Simulation summary

CaSb(10$\bar{1}$0) surface (No. 194), 4.1 Å film | PET-MAD-S 1.6 (machine-learned potential) (remark: doubtful: the cells may differ in a second way, such as a distortion that only some of them made, so their differences needn't come from the stated change) | surface formation energy: 0.6 J/m^2
WTi$_{2}$VC$_{4}$(11$\bar{2}$0) surface (No. 160), 4.5 Å film | HSE06 (remark: doubtful: it includes the strain energy of another functional's geometry) | surface formation energy: 3.6 J/m^2
K2AuAgO4 (Amm2), (010) surface, 10.7 Å film | r2SCAN | surface formation energy: 0.2 J/m^2
Ru6Al5P (Immm), (001) surface, 6.3 Å film | r2SCAN+D3(BJ)-ATM (remark: doubtful: it includes the strain energy of another functional's geometry) | surface formation energy: 2.7 J/m^2
PdPtSb$_{2}$(10$\bar{1}$0) surface (No. 164), 3.6 Å film | HSE06 (remark: doubtful: it includes the strain energy of another functional's geometry) | surface formation energy: 0.7 J/m^2
AgSnBi(110) surface (No. 107), 11.9 Å film | WC (remark: doubtful: it includes the strain energy of another functional's geometry) | surface formation energy: 0.4 J/m^2
TiNbRu$_{3}$Al(010) surface (No. 38), 8.6 Å film | rMS-RPBEl (remark: doubtful: it includes the strain energy of another functional's geometry) | surface formation energy: 2.7 J/m^2
ScAu$_{3}$(100) surface (No. 59), 7.2 Å film | HSE03 (remark: doubtful: it includes the strain energy of another functional's geometry) | surface formation energy: 1.1 J/m^2